Simulation summary

r2SCAN gives the vacancy-B pair (V_O–B_Si) in sinoite (disilicon dinitride oxide) (charge +1, atom: Si with 3 N at 1.65 Å, 2.2 Å from the defect) (remark: the vacancy's electrons may be shared out unevenly) a Si Bader charge q (ground state) of 2.95 e and a Δq_Bader(Si) relative to the pristine bulk of -0.18 e. r2SCAN on r2SCAN+rVV10 geometries gives a Si atom (bonded to 2 H, and to O of the surface) of intact adsorbed SiH2 on a-Al₂O₃ with OH coverage of 7.2 nm⁻² (θ = 0.90 nm⁻²) (remark: one small patch, and a learned potential made the glass; the surface is metastable, as it has a lower form; at best metastable, as a reacted form is lower; a bond of the surface opens) a ground-state QTAIM charge of Si of 1.45 e, a Bader charge on core-ionised Si, counting the hole's positive charge of 1.24 e and a screening electrons gained by the adsorbate with the core hole (Bader count, which overstates charge transfer) of 0.37. r2SCAN on r2SCAN+rVV10 geometries gives a Si atom (in C3H9Si; bonded to 3 C, and to N of the surface) of the adsorbed product of the step SiMe3(NMe2) → SiMe3* + NMe2* on bare β-Si3N4(0001) (coverage 0.67 per nm²) (remark: the surface is metastable, as it has a lower form; the product may have lower forms) a ground-state QTAIM charge of Si of 2.83 e, a Bader charge on core-ionised Si, counting the hole's positive charge of 2.00 e and a screening electrons gained by the adsorbate with the core hole (Bader count, which overstates charge transfer) of 0.40. r2SCAN on r2SCAN+rVV10 geometries gives a surface Si atom (bonded to 2 O and C, and to O of the adsorbate; 1.8 Å below the adsorbate-free surface's top heavy atom) beside reacted MeCHO (turned into C3H7O (with CH3 from the slab, on Si)) on amorphous SiO2 with 4.1 Si-CH3 per nm² (coverage 0.69 per nm²) (remark: one small patch, and a learned potential made the glass; other products may be lower) a ground-state QTAIM charge of Si of 3.12 e and a Bader charge on core-ionised Si, counting the hole's positive charge of 3.01 e. r2SCAN predicts that the C-P pair (Cᵢ–P_C) in 4H-silicon carbide [P6₃mc, No. 186] (4H, q = -1, C site (4 × Si at 1.88–1.90 Å)) has a q_Bader(Si) for one atom 2.6 Å from the defect center of 2.74 e, a q_Bader(Si) for one atom 3.1 Å from the defect center of 2.67 e, a q_Bader(Si) for one atom 3.2 Å from the defect center of 2.67 e, a q_Bader(C) for one atom 3.5 Å from the defect center of -2.76 e, a q_Bader(Si) for one atom 3.7 Å from the defect center of 2.75 e and a q_Bader(C) for one atom 3.7 Å from the defect center of -2.72 e. r2SCAN on r2SCAN+rVV10 geometries predicts that a Si atom (in C3H9Si; bonded to 3 C, and to O of the surface) of reacted SiHMe3 (split into C3H9Si (on O) and H (on Mo)) on Mo(110) with one threefold-site O atom per two top-layer Mo atoms (2×1 periodicity) (θ = 0.89 nm⁻²) (remark: other products may be lower) has a ground-state QTAIM charge of Si of 2.88 e, a Bader charge on core-ionised Si, counting the hole's positive charge of 2.20 e and a screening electrons gained by the adsorbate with the core hole (Bader count, which overstates charge transfer) of 0.37. r2SCAN predicts that interstitial F in zinc-blende SiGe [F-43m] (an ordered alloy, charge -1, atom: Si with 4 Ge at 2.39 to 2.42 Å and 1 F at 2.52 Å, 2.5 Å from the defect) has a Si Bader charge q (ground state) of 0.44 e and a Δq_Bader(Si) relative to the pristine bulk of 0.09 e. r2SCAN on r2SCAN+rVV10 geometries gives a surface Si atom (bonded to 3 Co and Si, and to F of the adsorbate; level with the adsorbate-free surface's top heavy atom) beside reacted MoF6 (split into F4Mo (on Co and Si) and 2 × F (on Si)) on bare CoSi2(111), ending in a Si-Co-Si trilayer (coverage 0.91 per nm²) (remark: other products may be lower) a ground-state QTAIM charge of Si of 1.15 e and a Bader charge on core-ionised Si, counting the hole's positive charge of 0.31 e.